With r2SCAN+D3(BJ)-ATM, we obtain for In3GaSe2S2 [No. 160] ((0001) plane strained biaxially by -1%) an E_strained − E_unstrained of 1.704 meV per atom and an average of the two in-plane principal stresses (tension taken as positive) of -1.043 GPa. With DFT (PBEsol), we obtain for CdB2PbO6 [R-3] (+2.4% biaxial strain in the (10-10) plane, other dimensions held) a lowest Γ-point phonon frequency excluding acoustic modes (imaginary reported as negative) of 104.8 1/cm, an ε∞ (isotropic average) of 4.873 and a static refractive index n(0) averaged over directions of 2.208. Calculations on Rb2ZnO2 [No. 139] with DFT (PBEsol) yield a lowest Γ-point phonon frequency excluding acoustic modes (imaginary reported as negative) of 60.88 1/cm, an ε∞ (isotropic average) of 2.975, an average lattice thermal conductivity at 300 K of 2.060 W/m-K, a phonon thermal conductivity perpendicular to the c-axis at 300 K of 1.800 W/m-K, a lattice thermal conductivity parallel to c (300 K) of 2.581 W/m-K and an average lattice thermal conductivity of the isotopically pure crystal at 300 K of 2.071 W/m-K. With LAK, we obtain for VW2N3 [No. 155] a volume of 9.8 Å^3/atom. With HSE06 hybrid DFT, we obtain for Cs2Rb2I3Br [No. 8] a calculated energy gap of 4.57 eV. Calculations on Au2SbTe [No. 38] with DFT (PBEsol) (remark: without LO-TO splitting) yield a highest phonon wavenumber at q = 0 (without LO–TO splitting) of 163 1/cm. With WC, we obtain for SrIn2Se4 [No. 97] a ΔEf of -0.95 eV per atom. With DFT-LDA, we obtain for TiNH [No. 216] (remark: doubtful: the cell's symmetry or starting geometry may have kept it from a lower structure; without LO-TO splitting) a highest phonon wavenumber at q = 0 (without LO–TO splitting) of 1111 1/cm. Calculations on SrIn2O4 [Pnma] (-3% biaxial strain in the (010) plane, other dimensions held) with PET-MAD-S 1.6+D3(BJ) (machine-learned potential) yield an E_strained − E_unstrained of 25.57 meV per atom and an average of the two in-plane principal stresses (tension taken as positive) of -10.96 GPa. With DFT (PBEsol), we obtain for In2S2Se [No. 109] an ε∞ (isotropic average) of 5.213, a static refractive index n(0) averaged over directions of 2.283 and a Δn (ne − no) of -0.074. Calculations on Sr4MgS5 [No. 139] with DFT (PBEsol) yield a lowest Γ-point phonon frequency excluding acoustic modes (imaginary reported as negative) of -126.2 1/cm, an ε∞ (isotropic average) of 5.096, a static refractive index n(0) averaged over directions of 2.257 and a Δn (ne − no) of 0.000. With MACE-MPA-0 (machine-learned potential), we obtain for HgIn4As4S [R3m] a VRH shear modulus G of 19.03 GPa, a Young's modulus (Voigt–Reuss–Hill average) of 50.74 GPa, an elastic tensor component C11 of 81.11 GPa, an elastic tensor component C12 of 37.26 GPa, an elastic tensor component C13 of 32.54 GPa and an elastic tensor component C33 of 89.82 GPa.